{"compound": "magnesium cyanamide", "space_group": "#62", "system": "S-on-N substitution (S_N) (site 2 of 2), sublattice concentration 1/16", "method": "r2SCAN+rVV10", "total spin moment m_s of the cell [μ_B]": 1, "highest spin magnetic moment among all atomic sites [μ_B]": 0.168}
{"compound": "ordered Mg0.25Cd0.5Zn0.25O", "space_group": "#8", "system": "N-on-O substitution (N_O) (site 6 of 8), 12.5% N-doped", "method": "GGA-PBEsol", "total spin moment m_s of the cell [μ_B]": 1, "highest spin magnetic moment among all atomic sites [μ_B]": 0.585}
{"compound": "HfTi2SnS8", "space_group": "P3m1", "system": "neutral S vacancy (site 6 of 8), 36-atom cell", "method": "LDA", "remark": "doubtful: the moment doesn't fit the electron count, so bands are partly filled on this k-mesh", "total spin moment m_s of the cell [μ_B]": 1.772, "highest spin magnetic moment among all atomic sites [μ_B]": 0.492}
{"compound": "ordered Mg0.25Hg0.125Zn0.625S", "space_group": "#156", "system": "Sb-on-S substitution (Sb_S) (site 3 of 8), sublattice concentration 1/24", "method": "r2SCAN+D3(BJ)", "remark": "doubtful: the moment doesn't fit the electron count, so bands are partly filled on this k-mesh", "total spin moment m_s of the cell [μ_B]": 0.765, "highest spin magnetic moment among all atomic sites [μ_B]": 0.204}
{"compound": "ordered Mg0.5Cd0.5S0.5Te0.5", "space_group": "#156", "system": "Sb-on-Te substitution (Sb_Te) (site 1 of 3), sublattice concentration 1/12", "method": "optPBE-vdW", "remark": "doubtful: the moment doesn't fit the electron count, so bands are partly filled on this k-mesh", "total spin moment m_s of the cell [μ_B]": 0.556, "highest spin magnetic moment among all atomic sites [μ_B]": 0.120}
{"compound": "BaAl2Se2Te2", "space_group": "#66", "system": "neutral Al vacancy (V_Al), 28 atoms/cell", "method": "LDA", "total spin moment m_s of the cell [μ_B]": 0.985, "highest spin magnetic moment among all atomic sites [μ_B]": 0.170}
{"compound": "K5H4F", "space_group": "Immm", "system": "O substituting for F, 1 in 5", "method": "vdW-DF-C09", "total spin moment m_s of the cell [μ_B]": 0.988, "highest spin magnetic moment among all atomic sites [μ_B]": 0.738}
{"compound": "SrB2PtO6", "space_group": "R-3", "system": "Co substituting for B, 1 in 8", "method": "TASK", "total spin moment m_s of the cell [μ_B]": 3.998, "highest spin magnetic moment among all atomic sites [μ_B]": 2.985}
{"compound": "Rb2PoBr6", "space_group": "#87", "system": "neutral Po vacancy (V_Po), 36 atoms/cell", "method": "r²SCAN", "total spin moment m_s of the cell [μ_B]": 4, "highest spin magnetic moment among all atomic sites [μ_B]": 0.663}
{"compound": "M'-YTaO4", "space_group": "P2/c", "system": "Nb substituting for Y, 1 in 4", "method": "r2SCAN+rVV10", "total spin moment m_s of the cell [μ_B]": 2, "highest spin magnetic moment among all atomic sites [μ_B]": 1.167}
{"compound": "YBiO2I2", "system": "Te-on-I substitution (Te_I) (next to 1 Bi, 4 I, 4 O and 4 Y) in a sheet, sublattice concentration 1/8", "method": "r2SCAN+D3(BJ)", "remark": "doubtful", "total spin moment m_s of the cell [μ_B]": 0.333, "highest spin magnetic moment among all atomic sites [μ_B]": 0.207}
{"compound": "Sr3BeN2O", "space_group": "#123", "system": "Ga-on-Be substitution (Ga_Be), sublattice concentration 1/4", "method": "MS1", "total spin moment m_s of the cell [μ_B]": 0.926, "highest spin magnetic moment among all atomic sites [μ_B]": 0.103}
{"compound": "antifluorite magnesium germanide", "system": "Cr-on-Mg substitution (Cr_Mg), sublattice concentration 1/32", "method": "r²SCAN", "total spin moment m_s of the cell [μ_B]": 4, "highest spin magnetic moment among all atomic sites [μ_B]": 3.934}
{"compound": "A-gadolinium(III) oxide", "system": "Zr-on-Gd substitution (Zr_Gd), sublattice concentration 1/12", "method": "GGA-PBEsol", "total spin moment m_s of the cell [μ_B]": 76, "highest spin magnetic moment among all atomic sites [μ_B]": 6.800}
{"compound": "rock-salt SnSe", "space_group": "Fm-3m", "system": "Mn substituting for Sn, 1 in 16", "method": "GGA-PBEsol", "total spin moment m_s of the cell [μ_B]": 5, "highest spin magnetic moment among all atomic sites [μ_B]": 4.088}
{"compound": "ReSTe", "space_group": "#216", "system": "Ge-on-Re substitution (Ge_Re), sublattice concentration 1/16", "method": "GGA-PBEsol", "remark": "doubtful: the moment doesn't fit the electron count, so bands are partly filled on this k-mesh", "total spin moment m_s of the cell [μ_B]": 1.75, "highest spin magnetic moment among all atomic sites [μ_B]": 0.348}
{"compound": "Cd2ZnSeTe2", "space_group": "#156", "system": "Cl-on-Se substitution (Cl_Se) (next to 3 Cd and 1 Zn), sublattice concentration 1/6", "method": "SCAN0", "remark": "doubtful: a missing or small moment may come from starting with too little spin, or none", "total spin moment m_s of the cell [μ_B]": 0.000, "highest spin magnetic moment among all atomic sites [μ_B]": 0.000}
{"compound": "sodium orthothioborate", "space_group": "#15", "system": "P-on-S substitution (P_S) (site 2 of 2), sublattice concentration 1/12", "method": "LDA", "total spin moment m_s of the cell [μ_B]": 1, "highest spin magnetic moment among all atomic sites [μ_B]": 0.809}
{"compound": "H3CuZnO3Cl", "space_group": "#11", "system": "neutral H vacancy (V_H) (site 1 of 2), 36 atoms/cell", "method": "MS1", "total spin moment m_s of the cell [μ_B]": 3, "highest spin magnetic moment among all atomic sites [μ_B]": 0.698}
{"compound": "K2NaAlP2", "space_group": "#72", "system": "Ba-on-K substitution (Ba_K), sublattice concentration 1/8", "method": "GGA-PBEsol", "remark": "doubtful: the moment doesn't fit the electron count, so bands are partly filled on this k-mesh", "total spin moment m_s of the cell [μ_B]": 0.700, "highest spin magnetic moment among all atomic sites [μ_B]": 0.075}
{"compound": "La3YO6", "space_group": "#148", "system": "Ti-on-Y substitution (Ti_Y) (site 1 of 2), sublattice concentration 1/4", "method": "r2SCAN0", "total spin moment m_s of the cell [μ_B]": 1, "highest spin magnetic moment among all atomic sites [μ_B]": 0.727}
{"compound": "Sr2H2BrI", "space_group": "#99", "system": "neutral Br interstitial (Br_i), 24 atoms/cell", "method": "mTASK", "total spin moment m_s of the cell [μ_B]": 1, "highest spin magnetic moment among all atomic sites [μ_B]": 0.088}
{"compound": "LiSr2Fe2N3", "space_group": "C2/c", "system": "Co substituting for Fe, 1 in 8", "method": "r2SCAN+rVV10", "total spin moment m_s of the cell [μ_B]": 1, "highest spin magnetic moment among all atomic sites [μ_B]": 2.670}
{"compound": "MgCu2SiS4", "space_group": "Pmn21", "system": "Fe substituting for Mg, 1 in 4", "method": "LDA", "total spin moment m_s of the cell [μ_B]": 4, "highest spin magnetic moment among all atomic sites [μ_B]": 2.986}
{"compound": "Cs2MnZnF6", "space_group": "Fm-3m", "system": "Al substituting for Zn, 1 in 4", "method": "GGA-PBEsol", "remark": "doubtful: the moment doesn't fit the electron count, so bands are partly filled on this k-mesh", "total spin moment m_s of the cell [μ_B]": 20.39, "highest spin magnetic moment among all atomic sites [μ_B]": 4.386}
{"compound": "K2H2VOF5", "space_group": "#15", "system": "neutral O vacancy (Vac_O), 44 atoms/cell", "method": "GGA-PBEsol", "total spin moment m_s of the cell [μ_B]": 8, "highest spin magnetic moment among all atomic sites [μ_B]": 1.626}
{"compound": "uraninite (uranium(IV) oxide)", "system": "neutral O interstitial (O_i), 24 atoms/cell", "method": "PBEsol+U+SOC", "total spin moment m_s of the cell [μ_B]": 9.059, "highest spin magnetic moment among all atomic sites [μ_B]": 1.591, "magnitude of the largest atomic orbital magnetic moment [μ_B]": 2.977}
{"compound": "silver tetracyanoborate", "space_group": "#215", "system": "Pt-on-Ag substitution (Pt_Ag), sublattice concentration 1/4", "method": "r²SCAN", "total spin moment m_s of the cell [μ_B]": 1, "highest spin magnetic moment among all atomic sites [μ_B]": 0.469}
{"compound": "Pb6SnSe2Te5", "space_group": "#107", "system": "As-on-Te substitution (As_Te) (site 1 of 5), 10% As-doped", "method": "LDA", "remark": "doubtful", "total spin moment m_s of the cell [μ_B]": 0.295, "highest spin magnetic moment among all atomic sites [μ_B]": 0.223}
{"compound": "wolframite-type magnesium molybdate", "system": "vanadium-on-Mo substitution, sublattice concentration 1/4", "method": "r²SCAN", "total spin moment m_s of the cell [μ_B]": 1.001, "highest spin magnetic moment among all atomic sites [μ_B]": 0.250}
{"compound": "BiInMn2O6", "space_group": "#146", "system": "Sb-on-Bi substitution (Sb_Bi), sublattice concentration 1/4", "method": "vdW-DF-C09", "total spin moment m_s of the cell [μ_B]": 34, "highest spin magnetic moment among all atomic sites [μ_B]": 4.363}
{"compound": "tetragonal lead titanium oxide", "system": "Ta-on-Pb substitution (Ta_Pb), sublattice concentration 1/8", "method": "r²SCAN", "remark": "doubtful", "total spin moment m_s of the cell [μ_B]": 0.111, "highest spin magnetic moment among all atomic sites [μ_B]": 0.013}